DFT results

formula	space group	system	functional	DOS within ~0.4 eV of EF [states/eV per atom]
monoclinic In3B2P2As3	Cm	silicon atom occupying an arsenic lattice site (Si_As) (next to 1 B), 1-in-9 replacement	BLYP	0.089